Calculated properties

When orthorhombic TaVAu4Ni2 (space group C222) is calculated with GGA-PBEsol, the volume is 15 Å³ per atom. When orthorhombic HfZr2GeS8 (space group C222) is calculated with GGA-PBEsol, the volume is 23 Å³ per atom. When YScTe4 (space group C2/m) is calculated with PET-OMAD-S (machine-learned potential), the volume is 28 Å³ per atom. When monoclinic Na2BaSrB2O6 (space group Cm) is calculated with HSE, the volume is 13 Å³ per atom.